DFT results

crystal & theory & remark & result \\
\hline
amorphous In₀.₅₃Sn₀.₃₄Ga₀.₁₃O₁.₆₇ & r2SCAN+rVV10 & a learned potential made the glass; this method failed its lab check; its conductivities tend to be low & harmonic Allen-Feldman heat conductivity at 300 K 0.783 W/mK; D_th at 300 K 0.318 mm²/s \\
amorphous As41Ge29Te30 & r2SCAN+rVV10 & a learned potential made the glass & constant-volume specific heat (harmonic approximation, 500 K) 0.272 J/g·K; constant-volume specific heat (harmonic approximation, 600 K) 0.274 J/g·K \\